DFT results

Q: What does rev-vdW-DF2 on r2SCAN+rVV10 geometries give for W adatom on free-standing O-doped 1H-MoSe2 monolayer (one upper-face Se replaced by O) (remark: not checked against measurements; the top is a crossing of two electronic states; a lower state that displaces an atom of the sheet isn't counted)?
A: The through-sheet diffusion barrier from the deepest site is 2.87 eV.

Q: What does HSE06+rVV10 on r2SCAN+rVV10 geometries give for In single atom on defective free-standing 1H-WSe2 monolayer with one missing W atom (remark: not checked against measurements; leaving the opening costs more)?
A: The through-sheet diffusion barrier from the deepest site is 2.18 eV.